First-principles data

An O atom (bonded to 1 In, 1 Ga and 1 Zn at 1.83 to 2.10 Å) in amorphous InGaZnO4 (cooled at 3 K/ps) (defect-free, quenched sample 4) was studied in r2SCAN meta-GGA (remark: such values missed their lab check; a learned potential made the glass), where its oxygen-17 quadrupolar coupling C_Q equals 3.47 MHz and its electric field gradient asymmetry parameter equals 0.70.